Simulation summary

AuPt2Sc [I-4m2] by r2SCAN => electrons per atom (filled shells, Sc 3d) 1.8, band centre from the Fermi level (filled shells, Sc 3d) -2.90 eV, electrons per atom (filled shells, Pt 5d) 9.1, band centre from the Fermi level (filled shells, Pt 5d) -2.90 eV, electrons per atom (filled shells, Au 5d) 9.6, band centre from the Fermi level (filled shells, Au 5d) -4.76 eV
Ni5P6TeO24 [R3] by r2SCAN+U => electrons per atom (filled shells, Te 5p) 1.3, band centre from the valence band top (filled shells, Te 5p) -8.40 eV, electrons per atom (filled shells, O 2p) 5.0, band centre from the valence band top (filled shells, O 2p) -3.35 eV
Zn3InGaO6 [R3m] by r2SCAN => electrons per atom (filled shells, Ga 4s) 0.5, band centre from the valence band top (filled shells, Ga 4s) -6.59 eV, electrons per atom (filled shells, Ga 4p) 0.7, band centre from the valence band top (filled shells, Ga 4p) -4.55 eV, electrons per atom (filled shells, O 2p) 5.2, band centre from the valence band top (filled shells, O 2p) -2.87 eV
In2AuSr3Ba3 [P-62m] by r2SCAN => electrons per atom (filled shells, In 5p) 3.3, band centre from the Fermi level (filled shells, In 5p) -0.79 eV
SnCaCl6 [C2/m] by r2SCAN+rVV10 => electrons per atom (filled shells, Sn 5s) 1.0, band centre from the valence band top (filled shells, Sn 5s) -7.89 eV, electrons per atom (filled shells, Sn 5p) 1.7, electrons per atom (filled shells, Cl 3p) 5.5, band centre from the valence band top (filled shells, Cl 3p) -1.37 eV
C2H6GaI3Se [P21/c] by r2SCAN+rVV10 => electrons per atom (filled shells, Ga 4s) 1.1, band centre from the valence band top (filled shells, Ga 4s) -6.69 eV, electrons per atom (filled shells, Ga 4p) 1.8, electrons per atom (filled shells, C 2p) 3.4, electrons per atom (filled shells, H 1s) 0.6, band centre from the valence band top (filled shells, H 1s) -5.30 eV
ScAuBa2O4 [P4/mmm] by r2SCAN => electrons per atom (filled shells, O 2p) 5.2, band centre from the valence band top (filled shells, O 2p) -1.99 eV
PuPa3Li4S8 [R-3m] by r2SCAN => electrons per atom (filled shells, S 3p) 4.6, band centre from the valence band top (filled shells, S 3p) -4.11 eV
Cs4Cd3F10 [I4/mmm] by r2SCAN => electrons per atom (filled shells, Cs 5p) 5.9, band centre from the valence band top (filled shells, Cs 5p) -5.28 eV, electrons per atom (filled shells, Cd 4d) 9.9, band centre from the valence band top (filled shells, Cd 4d) -5.18 eV, electrons per atom (filled shells, F 2p) 5.8, band centre from the valence band top (filled shells, F 2p) -1.61 eV
Fe2La3Si7 [Cmmm] by r2SCAN => electrons per atom (filled shells, Si 3p) 2.7, band centre from the Fermi level (filled shells, Si 3p) -3.03 eV
ErPr2K3Te6 [C2/m] by r2SCAN+rVV10 => electrons per atom (filled shells, Te 5p) 4.8, band centre from the valence band top (filled shells, Te 5p) -1.58 eV
Sc4Rh2PdZn [R-3m] by r2SCAN => electrons per atom (filled shells, Sc 3d) 1.8, band centre from the Fermi level (filled shells, Sc 3d) -2.32 eV, electrons per atom (filled shells, Rh 4d) 8.5, band centre from the Fermi level (filled shells, Rh 4d) -2.73 eV, electrons per atom (filled shells, Pd 4d) 9.3, band centre from the Fermi level (filled shells, Pd 4d) -3.92 eV
MnCu2SbO4 [P-3m1] by r2SCAN+U => electrons per atom (filled shells, Sb 5p) 1.4, band centre from the Fermi level (filled shells, Sb 5p) -6.33 eV, electrons per atom (filled shells, O 2p) 5.1, band centre from the Fermi level (filled shells, O 2p) -4.77 eV
La3Rh2PtSn3 [P-62m] by r2SCAN => electrons per atom (filled shells, La 5d) 2.2, band centre from the Fermi level (filled shells, La 5d) -2.35 eV, electrons per atom (filled shells, La 4f) 0.2, band centre from the Fermi level (filled shells, La 4f) -1.61 eV, electrons per atom (filled shells, Rh 4d) 8.4, band centre from the Fermi level (filled shells, Rh 4d) -2.10 eV
WPdCs2Se4 [Fddd] by r2SCAN+rVV10 => electrons per atom (filled shells, Cs 5p) 6.0, band centre from the valence band top (filled shells, Cs 5p) -8.90 eV, electrons per atom (filled shells, Pd 4d) 9.2, band centre from the valence band top (filled shells, Pd 4d) -2.40 eV, electrons per atom (filled shells, W 5d) 4.8, band centre from the valence band top (filled shells, W 5d) -3.52 eV
Pa2Rb3Se5Cl2 [I4/mmm] by r2SCAN+rVV10 => electrons per atom (filled shells, Rb 4p) 6.0, band centre from the Fermi level (filled shells, Rb 4p) -11.92 eV, electrons per atom (filled shells, Pa 6d) 2.7, electrons per atom (filled shells, Pa 5f) 1.7, band centre from the Fermi level (filled shells, Pa 5f) -2.01 eV, electrons per atom (filled shells, Se 4p) 4.5